With DFT (PBEsol), we obtain for Nb₂CrB₆ (#191) a formation energy of -0.64 eV/atom.
Calculations on ZrTiNi₂Si₂ (#160) with DFT (PBEsol) yield an elastic constant C33 of 285.1 GPa, an elastic constant C44 of 91.02 GPa, a Poisson's ratio (Hill average) of 0.262, a longitudinal speed of sound in a polycrystal of 7.061 km/s, a transverse speed of sound in a polycrystal of 4.012 km/s and an elastic Debye temperature of 538.8 K.
Calculations on Ga₄Al₃Sb₂As₅ (#160) with DFT (r2SCAN) yield a volume of 24.6 Å³/atom.
Calculations on LiZrIrSn (#216) with DFT (r2SCAN) yield a lattice constant a of 6.457 Å, a density of 10.09 g/cm³ and a mean distance to the nearest neighbour of 2.796 Å.